fluorinated α-Al2O3(0001), with 15.3 bridging F per nm², then modified (O replaced by 2 F: 0.7 per nm²), recoil ejection of F from the surface, 1.37 nm² slab at 0 K, outermost F launched along the outward normal, 1 bond to substrate Al by r2SCAN (remark: not checked against measurements) => energy cost of removing a neutral fluorine atom with all atomic positions fixed 7.04 eV
reconstructed variant of OH-bearing amorphous SiO2, recoil ejection of Si(OH) from the surface, surface-normal impulse toward the vacuum on all of Si(OH), linked to the slab by 3 Si–O bonds, its Si located 1.69 Å below the uppermost atom, 1.45 nm² cell at 0 K by r²SCAN+rVV10 on r²SCAN geometries (remark: not checked against measurements; a learned potential made the glass) => frozen-fragment dissociation energy for loss of neutral Si(OH) 15.79 eV